Q: What does r2SCAN+rVV10 give for the reaction Ru(PhEt)(Et-chd) → Ru(PhEt)* + Et-chd (with further changes of bonds; Ru(PhEt)(Et-chd) = (1-ethyl-1,4-cyclohexadiene)(ethylbenzene)ruthenium) on amorphous SiO₂ with 4.1 OH/nm² (1.45 nm² periodic slab model) (remark: one patch of a glass that a learned potential made; other bonds change too; the slab has a lower form)?
A: The q_B(reacting O, TS) from Bader charge analysis is -1.45 e and the q_B(reacting Ru, TS) from Bader charge analysis is 0.65 e.